| Crystal | System | Functional | Remark | Packing density with the lowest energy per molecule (out of 2.78, 3.47 and 3.97) [molecules/nm²] |
|---|---|---|---|---|
| bare Ag(111) surface | ordered monolayer of the carboxylic acid C7HF5O2 (R-COOH → RCOO* + ½ H2, R = pentafluorophenyl) | BEEF-vdW on rev-vdW-DF2 geometries | this kind of calculation missed its lab check | 3.47 |